DFT results

With DFT (PBEsol), we obtain for rock-salt LaSb ((001) biaxial strain, ε = +2%) (remark: doubtful) a density of states within about 0.2 eV of the Fermi level of 0.144 states/eV per atom. Calculations on W2PtAl5 (P4/mmm) (on the lattice of W2NiAl5) with DFT-LDA yield a density of states within about 0.2 eV of the Fermi level of 0.482 states/eV per atom.